| crystal | case | theory | remark | result |
|---|---|---|---|---|
| Ga dangling bond (backed by two As and one O) with added SH near the interface of Al2O3 on cation-terminated In0.5Ga0.5As(001) | interface 2: In0.5Ga0.5As(001)/Al2O3, lower In0.5Ga0.5As face, cation termination, 0.3 Å into In0.5Ga0.5As | HSE06 hybrid DFT | one site in one model; the site was built around H, so may be tight; a lower structure may be missing; the passivant also bonds to other atoms; not checked against measurements | E_B vs. free SH radical, positive if bound, constant charge 0 2.89 eV; SH binding energy (positive = bound), free-radical reference, Fermi level at the top of the In0.5Ga0.5As valence band 1.71 eV; E_b relative to an isolated SH radical (positive if bound), E_F at midgap of In0.5Ga0.5As 1.97 eV; E_b (positive = bound) vs. free SH radical, E_F = E_CBM of In0.5Ga0.5As 2.23 eV |
| C dangling bond (backed by three Si, a C adatom over a second-layer C) with added SH near the interface of SiO2 on the polar faces of 4H-SiC | in a-SiO2 0.4 Å from interface 1, the Si-face 4H-SiC(0001)/a-SiO2 interface | r2SCAN meta-GGA | one site in one model; the site was built around H, so may be tight; a lower structure may be missing; the passivant also bonds to other atoms; the defect moves or rebonds away from this site; not checked against measurements | E_B vs. free SH radical, positive if bound, constant charge +1 2.09 eV; binding energy (positive if bound) relative to a free SH radical (Fermi level at the VBM of 4H-SiC) 2.39 eV; binding energy (positive if bound) relative to a free SH radical (Fermi level at mid-gap of 4H-SiC) 2.09 eV |